crystal  symmetry  functional  mean atomic volume [A^3/atom]
Mn2Ni2PdCu  I4/mmm  r2SCAN  12.8